First-principles data

- bare Mo(110), O atom (bonded to C, and to 2 Mo of the surface) of intact adsorbed COS, coverage 0.89 per nm²: r2SCAN ΔSCF on r2SCAN+rVV10 geometries (remark: not checked against measurements; partly dissociated, with a bond stretched by over 18%; at best metastable, as a reacted form is lower) O 1s BE shift (after adding the work function of the surface without adsorbates, reference: O attached to C in COS vapor) -4.60 eV, O 1s BE shift, initial-state part (adsorbate-free surface WF added, reference: O bonded to C in gas-phase COS) -0.59 eV, electronic relaxation part of the work-function-corrected oxygen 1s XPS shift vs. O attached to C in COS vapour (Φ of the adsorbate-free surface added) -4.01 eV
- (111) surface of BaF2, ligand transfer F* + Hacac → acac* + HF, which hands acac to a top Ba atom (originally bonded to 7 F), surface unit cell of 1.48 nm²: HSE06-D3(BJ)//r2SCAN+rVV10 (remark: not checked against measurements) adsorption energy of the reactant in the initial state, negative when bound -0.91 eV, ΔE (separated reactants → separated products) 0.19 eV, reaction energy before product desorption, relative to the separated reactants -0.57 eV, desorption energy (E_des) of the gas-phase product 0.76 eV
- 3C-SiC in F-43m, interstitial Co, charge -1, no free-carrier scattering, 1e20 defects/cm³: PBEsol (partly with r2SCAN force constants) + T-matrix and Boltzmann transport (remark: the same calculation in r2SCAN missed its lab check on dopants that give free carriers; the defect's scattering is probably a little low; may not be converged in the phonon mesh) lattice thermal conductivity at 300 K with a boundary scattering length of 20 nm 29.8 W/mK, lattice thermal conductivity at 300 K with a boundary scattering length of 100 nm 64.6 W/mK, lattice thermal conductivity at 300 K with a boundary scattering length of 1000 nm 107 W/mK
- amorphous In-Ga-Zn oxide (In:Ga:Zn = 1:4:1), random atom, defect-free: HSE06 ΔSCF on r2SCAN geometries (remark: not checked against measurements; a learned potential made the glass) ΔEB(O 1s) relative to the O average in the defect-free film (mean of the 3 sites coordinated to 1 In, 2 Ga and 1 Zn) 0.30 eV, ΔEB(O 1s) relative to the O average in the defect-free film (mean of the 4 sites coordinated to 1 In, 1 Ga and 1 Zn) -0.54 eV, Zn 2p XPS binding-energy shift from the element's mean in the defect-free film (16-site average) -0.04 eV, Zn 2p BE shift vs. the defect-free film's Zn mean (lowest of 16 sites) -0.62 eV, Zn 2p BE shift vs. the defect-free film's Zn mean (highest of 16 sites) 0.66 eV, Zn 2p XPS BE shift variability between sites (1 SD, n = 16) 0.34 eV
- SiO2 on the polar faces of 4H-SiC, O atom (bonded to 1 Si at 1.61 Å and 1 As at 1.83 Å with an angle of 114°; bonded to the added As; 3.0 Å into the amorphous SiO2 from the interface at the Si face (0001) of 4H-SiC) at a Si dangling bond (backed by three O) with As in place of the Si (charge 0; 4.7 Å into the amorphous SiO2 from the interface at the Si face (0001) of 4H-SiC) in a stack: PBEsol ΔSCF on HSE06 geometries (remark: atoms' shifts narrowly missed their lab check; one small model of the interface) change in the same atom's O 1s binding energy on introducing the defect -0.55 eV, O 1s chemical shift due to initial-state effects, relative to the same atom in the defect-free system -0.02 eV, final-state contribution to the O 1s core-level shift relative to the same atom without the defect -0.53 eV
- SiH2I2 adsorbed on the Si-terminated Mo5Si3(110) surface: rev-vdW-DF2 (remark: some starts fell apart, so it may be short-lived) ΔZPE of adsorption -0.01 eV, net QTAIM charge on the adsorbate -0.45 e, ΔΦ (after minus before adsorption) at one adsorbate per 1.01 nm² -0.56 eV, highest harmonic vibrational frequency of the adsorbate 2110 1/cm
- gas-phase abstraction Cu(P(CH3)3)Cp + H → Cu(P(CH2)(CH3)2)Cp + H2: PW6B95-D3(BJ)//ωB97X-D3(BJ) (remark: the same calculation in ωB97M-V missed its lab check on activation energies) enthalpy barrier at 298 K with respect to the free reactants on the doublet potential energy surface 24.2 kJ mol⁻¹
- zincblende gallium monoarsenide in F-43m, no. 216, Ga-site Ti, charge -1, spin 1, about Td symmetry, nucleus: Ti with 4 As at 2.54 Å, part of the defect and with the most spin: PBEsol on HSE06 geometries (remark: transition-metal guests' couplings missed their lab check; the orbital term is left out, and may be large) A_dip(⁴⁷Ti) (A∥ = A_iso + 2A_dip) 0.00 MHz
- OH-terminated m-ZrO2(-111) (4.5 bridging OH nm⁻²), F atom (bonded to Xe, and to Zr of the surface) of intact adsorbed XeF2, θ = 0.75 nm⁻²: r2SCAN ΔSCF on r2SCAN+rVV10 geometries (remark: its lab check passed, but had no case like this; at best metastable, as a reacted form is lower; less sure, as electrons probably drifted into a level that the hole pulls down) F 1s binding energy (referenced to the vacuum level of the adsorbate-free surface, calibrated to one measured line) 689.89 eV
- a-In-Zn-O (cation ratio In:Zn = 5:1), O atom (bonded to 3 In and 1 Zn; 3.37 Å from the defect) at an O vacancy (charge 0; the missing O was bonded to 2 In and 2 Zn; nearest metals In at 1.6 Å, Zn at 1.9 Å, In at 2.2 Å, Zn at 2.7 Å and In at 3.8 Å): r2SCAN (remark: not checked against measurements; a learned potential made the glass; it may ionize in a larger cell; with the core hole its sign may differ) initial-state ΔBE(O 1s) vs. the O mean in the defect-free film 0.39 eV, defect-induced initial-state shift in the O 1s binding energy of the same atom 0.07 eV
- zircon-type hafnium(IV) silicate, vacancy–Si complex (V_O–Si_Hf), Q = +1, S = 1/2, point group ~Cs: HSE06 (remark: this charge is never the stable one) integrated spin density summed over all Hf sites 0.07 electrons, integrated spin density summed over all O sites 0.33 electrons, integrated spin density summed over all Si sites 0.60 electrons
- wurtzite gallium mononitride in P63mc, no. 186, S–Li complex (S_N–Li_Ga), spin-polarized, total moment 2 μB at charge state +1 and 1 μB at charge state 0: r2SCAN (remark: one charge would lose its carrier to a band; from an extrapolated curve; such values missed their lab check) reorganization energy in charge state +1, from the optimized geometry of charge state 0 0.27 eV, Huang–Rhys factor on the q = +1 potential energy surface, starting from the q = 0 structure 6.7